First-principles data

| crystal | system | theory | remark | ⁶⁹Ga quadrupole coupling constant [MHz] | quadrupole asymmetry parameter | integrated spin magnetization in the atom's Voronoi volume [electrons] | PAW-sphere s spin population of the atom [electrons] | integrated p spin density inside the atomic PAW sphere [electrons] |
|---|---|---|---|---|---|---|---|---|
| gallium mononitride | nearest-neighbor As_{N}–Li_{Ga} pair, charge +1, spin 1/2, about C1 symmetry, nucleus: Ga with 4 N at 1.91 to 2.26 Å and 1 Li at 2.51 Å, 4.02 Å from the atom with the most spin | HSE06 | a lower, rearranged state exists | 55.4 | 0.15 | 0.004 | 0.001 | 0.003 |